Computed values

r2SCAN meta-GGA run on MnPd3Pt3 [R-3] finished: volume = 15.0 Å³ per atom
r2SCAN meta-GGA run on Ag11Sb3 [Amm2, No. 38], antimony-121 Mössbauer spectra finished: mean isomer shift against InSb = -1.30 mm/s
HSE06 hybrid DFT run on CdMg5S6 [C2/m, No. 12] finished: theoretical band gap = 3.06 eV
r2SCAN meta-GGA run on Zn2Pt4TiMg [P4/mmm, No. 123] finished: mean Bader charge (Mg) = 1.64 e, mean Bader charge (Ti) = 1.65 e, mean Bader charge (Pt) = -1.10 e, mean Bader charge (Zn) = 0.55 e